DFT results

SevenNet-l3i5 (machine-learned potential) predicts that LiAgCl₂ (space group R-3m) (-1.6% uniaxial strain along [1-100]) has a strain-induced change in total energy of 0.481 meV per atom and a σ_uniaxial (tensile > 0) of -0.487 GPa.

SevenNet-0 (machine-learned potential) predicts that ordered PdNi₃Ge₃.₅Si₀.₅ (space group Pm) (+1% biaxial strain in the (001) plane) has a strain-induced change in total energy of 1.082 meV per atom and an average in-plane stress (σxx + σyy)/2 (tensile > 0) of 1.217 GPa.

LDA gives a sheet of SnGeSe2 (+1% uniaxial strain along a shortest lattice vector) a strain-induced change in total energy of 0.453 meV per atom and a uniaxial membrane stress (negative in compression) of 0.344 N/m.

PET-OMat-S (machine-learned potential) gives stannous fluoride (SnF₂) (space group P4₁2₁2) (-1.6% uniaxial strain along [100]) a strain-induced change in total energy of 0.123 meV per atom and a σ_uniaxial (tensile > 0) of -0.132 GPa.

LDA gives a sheet of Ti4SeS7 (+1.5% uniaxial strain along a shortest lattice vector) (remark: doubtful: the cells may differ in a second way, such as a distortion that only some of them made, so their differences needn't come from the stated change) a strain-induced change in total energy of 1.550 meV per atom and a uniaxial membrane stress (negative in compression) of 1.131 N/m.

MEAM (force field) predicts that CoCu (space group P3m1) (-1% biaxial strain in the (0001) plane) has a strain-induced change in total energy of 2.306 meV per atom and an average in-plane stress (σxx + σyy)/2 (tensile > 0) of -3.281 GPa.

PBEsol predicts that HgZnS2 (space group P3m1) (+3% uniaxial strain along [11-20], other dimensions held) has a strain-induced change in total energy of 5.182 meV per atom and a σ_uniaxial (tensile > 0) of 2.588 GPa.

PBEsol predicts that ordered W₀.₅Mo₀.₅O₃ (space group P2₁) (+1.6% biaxial strain in the (001) plane) has a strain-induced change in total energy of 1.033 meV per atom and an average in-plane stress (σxx + σyy)/2 (tensile > 0) of 0.498 GPa.

SevenNet-0 (machine-learned potential) gives ordered MgSn₀.₅Si₀.₅O₃ (space group R3) (-1.5% biaxial strain in the (0001) plane) a strain-induced change in total energy of 6.331 meV per atom and an average in-plane stress (σxx + σyy)/2 (tensile > 0) of -6.508 GPa.

r2SCAN+SOC gives YInF6 (space group P4/mmm) (-1.5% biaxial strain in the (110) plane) a strain-induced change in total energy of 3.841 meV per atom and an average in-plane stress (σxx + σyy)/2 (tensile > 0) of -2.169 GPa.

EAM (force field) predicts that hcp ruthenium (+2.25% biaxial strain in the (0001) plane) has a strain-induced change in total energy of 11.84 meV per atom and an average in-plane stress (σxx + σyy)/2 (tensile > 0) of 7.584 GPa.

MEAM (force field) predicts that 4H-SiC (space group P63mc) (-1.5% biaxial strain in the (0001) plane) has a strain-induced change in total energy of 9.143 meV per atom and an average in-plane stress (σxx + σyy)/2 (tensile > 0) of -9.461 GPa.